Q: What does r2SCAN on r2SCAN+rVV10 geometries give for an unsupported 6-cation-layer Hf0.5Zr0.5O2 (001) slab cleaved from the centrosymmetric orthorhombic Pbcn phase (hkl relative to a 5.0 Å × 5.7 Å × 5.2 Å cell, alternating Hf and Zr cation planes, each surface covered with 1 H2O per 28 Å² cell) (remark: not checked against measurements)?
A: The energy relative to the bulk monoclinic (P21/c) phase and free H2O at 0 K is 311.8 meV per cation and the energy of the crystal that it was cut from relative to the bulk monoclinic (P21/c) phase is 107.5 meV per cation.